Simulation summary

Within r2SCAN, Ga2W4VTa [P-4m2, No. 115] is found to have a magnetic moment per atom of 0.0 μB per atom.
Within r2SCAN+U fit to orders, rubidium tetrafluoroferrate(III) (RbFeF4) [P4/mbm, No. 127] (transition: Néel) is found to have a Néel temperature in the mean-field approximation from a fit to the energies of magnetic configurations of 357 K, a Weiss constant from a fit to ordered spin states of -371 K, a magnon bandwidth from energy mapping of 37 meV and a spin-wave speed c from a spin model fitted to the energies of magnetic orderings of 14.8 km/s.
Within PBE, LiNa5O3 [P-1, No. 2] is found to have a magnetic moment per atom of 0.0 μB per atom.
Within r2SCAN, CuLi3 [R-3m, No. 166] is found to have an atomic volume of 15 Å³/atom.